Simulation summary

[hybrid DFT (HSE06)] Zr₂TiS₃Se₃, Ta_Zr defect (next to 3 S and 3 Se) in a sheet, 1 out of 6 (remark: doubtful: it includes the strain energy of another functional's geometry): ΔE_sub = 2.11 eV
[rev-vdW-DF2] Os2O2BrCl3 (C2) (remark: doubtful): N(E) within ~0.4 eV of E_F = 0.268 states/eV per atom